the aqueous oxidation of the Si-C bond of Si(OSiH3)(OH)2-CH3 (a cluster model of a low-k organosilicate) by peracetic acid, 3 further explicit waters, etchant at 1 mol/L, multistep oxidation by r2SCAN-D4/SMD//B3LYP-D4 (remark: this method missed its lab check; B3LYP-D4 and ωB97M-V disagree, so the saddle may be misplaced) -> Gibbs energy barrier at 25 °C (largest rise from the reactants or any minimum reached first) 95.7 kJ/mol, log10 of the Eyring rate per bond in s⁻¹ (25 °C, 1 mol/L of etchant) -4.0
indium gallium oxide (amorphous, 3 In per 1 Ga), H atom (of a hydroxyl; nearest O at 0.986 and 2.05 Å; its O has Ga at 1.97 Å (which has 4 O), In at 2.34 Å (5 O), In at 2.64 Å (6 O)) at an O vacancy holding two H (charge +2; as one H on metal and a hydroxyl; the missing O was bonded to 2 In and 2 Ga; nearest metals Ga at 1.8 Å, In at 2.4 Å, Ga at 2.4 Å, In at 2.4 Å and Ga at 3.4 Å) by r2SCAN (remark: such values missed their lab check, which had only other elements; a learned potential made the glass) -> quadrupole coupling C_Q of ²H 0.237 MHz, field-gradient asymmetry η 0.06
zinc-blende GaAs (F-43m), Ta on Ga's site, charge +1, spin 1/2, about D2d symmetry by HSE06 -> net spin on all the As atoms 0.06 electrons, net spin on all the Ga atoms 0.13 electrons, net spin on all the Ta atoms 0.81 electrons
Si–Si cleavage step in silicon wet etching by aqueous HF₂⁻ with NH₄⁺ (cluster model SiHF₂-SiH₃), 3 extra explicit H2O, [preassociated etchant] = 1 M, associative mechanism by PBE0-D3(BJ)/SMD//B3LYP-D4 (remark: this method missed its lab check) -> Gibbs energy barrier at 25 °C (largest rise from the reactants or any minimum reached first) 68.6 kJ/mol, log10 of the Eyring rate per bond in s⁻¹ (25 °C, 1 mol/L of preassociated etchant) 0.8
solid In3(C2H6Sb)3(Me)6 (C2H6Sb has SMILES [CH3][Sb-][CH3]), crystal of discrete molecules packed in P21/c, 4 f.u. in the primitive cell by rev-vdW-DF2 (remark: this method missed its lab check on differences between like compounds; melting and decomposition are ignored; this method overstates metal-organics' vapor pressures, on average over tenfold; a very soft mode may overstate the entropy and pressure; this functional's sublimation energies depend on the pseudopotentials) -> log10 of the vapor pressure in Pa (50 °C) -1.2
iridium monosilicide (#62), Br at a vacancy trap on the Si sublattice by r2SCAN+rVV10 on rescaled r2SCAN geometries (remark: not checked against measurements; the lowest interstitial has a host atom off its site, which may take a high barrier to reach; the small cell strains the interstitial, raising its energy) -> log10 of the vacancies per host atom needed to trap half of the Br (100 °C) -73.5, log10 of the vacancies per host atom needed to trap half of the Br (400 °C) -40.6, log10 of the vacancies per host atom needed to trap half of the Br (800 °C) -25.3
clean Ru(0001) surface, band of the symmetric C-H stretch of CH3 bonded to three Ru (2 modes per cell) at the reacting site before the step AlMe2* → AlMe* + Me* (earlier: AlMe3 monomer dissociates at its bond to Me), cell area 1.0 nm² by r2SCAN+rVV10 (remark: such values missed their lab check in r2SCAN+rVV10; one Me had left the Al atom beforehand, which the equation doesn't show; other bonds also changed, which the equation doesn't show) -> harmonic wavenumber of the band's lowest mode 2754 cm-1, harmonic wavenumber of the band's highest mode 2773 cm-1
orthorhombic SBT (#36), substitutional gallium on the tantalum site (Ga_Ta) by HSE06 -> highest stable charge 2 e, lowest stable charge -2 e
c-elemental silicon, complex formed by a gold substitutional and a selenium substitutional (Au_Si–Se_Si), charge +1, spin 1, about C3v symmetry, nucleus: Si with 4 Si at 2.35 to 2.36 Å, 5.92 Å from the atom with the most spin, mean of 6 alike by r2SCAN on HSE06 geometries (remark: the ground state is unsure) -> net spin on the atom (in its Voronoi cell) 0.036 electrons
CpAl(N(CH₃)₂)2 on Al/Ru-terminated RuAl(110) by r2SCAN+rVV10//rev-vdW-DF2 (remark: the same calculation in rev-vdW-DF2 missed its lab check on binding energies; an adsorbate's ring lies on the surface, and has nearly left its metal; the slab's lower magnetic state isn't used) -> harmonic free energy of adsorption at 10 Pa (200 °C) -2.70 eV, harmonic free energy of adsorption at 10 Pa (300 °C) -2.32 eV, harmonic free energy of adsorption at 10 Pa (400 °C) -1.95 eV
amorphous GeS2, reaction Ge-S + NH3 → Ge-NH2 + H-S of one molecule with one Ge-S bond, at one 2.23 Å bond picked as typical, with the attacked Ge bonded to 4 S, and the leaving S to 2 Ge at an angle of 109° to the bond by r2SCAN+rVV10 (remark: this method missed its lab check on reaction energies; a learned potential made the glass; other bonds change too) -> reaction energy (from the free gas and the empty glass, negative if favourable) 0.48 eV
non-crystalline In–Ga–Zn oxide with [In]:[Ga]:[Zn] = 2:1:3, O atom (neighbours Zn at 1.97 Å (which has 4 O), In at 2.14 Å (5 O), Zn at 2.20 Å (4 O), In at 2.29 Å (6 O)), quenched, defect-free, sample ID 4 by LAK ΔSCF on r2SCAN geometries (remark: not checked against measurements; a learned potential made the glass) -> core-level O 1s binding-energy shift (relative to its element's mean in the defect-free film) -0.48 eV
HfZrO4 (Pc), N on O's site, on the O site with 2 Hf + 1 Zr neighbours at a mean 2.11 Å, net spin 1 μB at charge 0 and 0 μB at charge -1, in a metastable form at charge -1 by r2SCAN + one-dimensional multiphonon theory with HSE06 coupling (remark: one charge is never the lowest (negative U); the host also self-traps holes; from an extrapolated curve; other routes probably dominate; near or past the s-wave limit, so it only shows fast capture; such values missed their lab check badly, and real capture can be far faster) -> direct multiphonon capture cross-section at 300 K (hole capture at charge -1) 5.6e-14 cm²
(benzene)(1,3-cyclohexadiene)ruthenium adsorbed on bare θ-TaN(0001), ending in Ta, adsorbed without dissociation, 1.12/nm² by rev-vdW-DF2 (remark: the same calculation in r2SCAN+rVV10 missed its lab check; partly dissociated, with a bond stretched by over 18%; the surface is metastable, as it has a lower form) -> adsorption energy (negative if bound) -5.61 eV
H_i defect in amorphous In-Mg-Zn oxide, cation ratio In:Mg:Zn = 3:1:2, charge 0, with H bonded to Zn at 1.73 Å, In at 2.31 Å, Mg at 2.44 Å, and 2.29 Å from the nearest O by r2SCAN (remark: a learned potential made the glass) -> Bader charge of H -0.24 e
O-deficient site (V_O) with added F close to the a-HfO₂/a-InGa₃Zn₂O₈ interface, a-HfO₂ side of interface 1, d = 0.2 Å by HSE06 (remark: one site in one model; includes a wider rearrangement of the stack; a lower structure may be missing; not checked against measurements) -> binding energy (positive if bound) relative to interstitial F 4.0 Å into the amorphous HfO2 (Fermi level at the VBM of amorphous InGa3Zn2O8) 0.70 eV, binding energy (positive if bound) relative to interstitial F 4.0 Å into the amorphous HfO2 (Fermi level at mid-gap of amorphous InGa3Zn2O8) 0.70 eV